Computed values

Within r2SCAN, monoclinic BaMg3O4 (space group Cm) is found to have a ρ of 3.84 g cm⁻³, an energy above the lowest-energy combination of other phases of 257 meV per atom and a cohesive energy of 4.98 eV/atom.
monoclinic ordered Bi2Te0.5S2.5 (space group P2_1/m) was studied in r2SCAN+rVV10, where its ρ equals 6.95 g cm⁻³, its energy above the lowest-energy combination of other phases equals 30 meV per atom and its cohesive energy equals 3.20 eV/atom.
orthorhombic Ca2RuSbO7 (space group Imma) was studied in r2SCAN, where its shear elastic modulus equals 95 GPa and its Young's modulus equals 237 GPa.
Within r2SCAN, monoclinic MoSi2O7(001) (space group C2) (remark: may be polar) is found to have a γ_surf of 1.12 J m-2.
Within r2SCAN+rVV10, rhombohedral YInMo3O8 (space group R-3m) is found to have a ρ of 5.85 g cm⁻³ and a cohesive energy of 6.00 eV/atom.
triclinic Zn2GeO3 (space group P-1) was studied in r2SCAN, where its ρ equals 5.08 g cm⁻³, its energy above the lowest-energy combination of other phases equals 54 meV per atom and its cohesive energy equals 4.07 eV/atom.
orthorhombic YMoO3 (space group Pnma) was studied in HSE06, where its maximum local magnetic moment equals 1.57 μB, its μ_0M_s equals 0.00 T and its FM stabilisation energy against the most favourable competing order equals -123 meV per magnetic atom.
trigonal Ni2In2O5 (space group P-3) was studied in r2SCAN+U, where its maximum local magnetic moment equals 1.67 μB, its μ_0M_s equals 0.00 T and its FM stabilisation energy against the most favourable competing order equals -49 meV per magnetic atom.